DFT results

[GGA-PBEsol] monoclinic In6MnZr3 in Pm, no. 6: magnetic moment = 0.3 μB per atom
[SCAN+rVV10] triclinic Sc6GeAs2Te3 in P-1, no. 2, neutral arsenic-on-tellurium antisite (site 2 of 2), supercell size: 36 atoms: density of states within about 0.4 eV of the Fermi level = 0.347 states/eV per atom
[HSE] tetragonal In2Cu4TiMg in P4/mmm, no. 123: density of states within about 0.4 eV of the Fermi level = 0.277 states/eV per atom
[r²SCAN+rVV10+SOC] Pb2Sn2S3Te in Amm2: formation energy = -0.5 eV per atom
[BLYP] tetragonal AlGaIn2N4 in I-4, no. 82, substitutional cadmium impurity at the indium site (site 1 of 2), with 25% cadmium: net spin moment of the cell = 1 μB, largest spin moment on one atom = 0.216 μB
[PET-OMat-S+D3(BJ) (machine-learned potential)] monoclinic strontium tellurate (010) surface in P2/c, no. 13, 18.1 Å thick layer: surface energy = 0.6 J/m²
[GGA-PBEsol] cubic AuNi4S8 in F-43m, no. 216, substitutional iron impurity at the gold site, substitution level 1/4: density of states within about 0.4 eV of the Fermi level = 0.522 states/eV per atom
[r²SCAN] orthorhombic Cu5Ag in Amm2, no. 38: density of states within about 0.2 eV of the Fermi level = 0.302 states/eV per atom